First-principles data

According to binary-encounter-Bethe (BEB) theory on G0W0 levels//ωB97X-D3(BJ), gaseous Ni(N2) (name: (dinitrogen)nickel) (remark: not checked against measurements) has a maximum total electron-impact ionization cross section of 8.96 Å² and an electron energy at the peak of the ionisation cross section of 102 eV.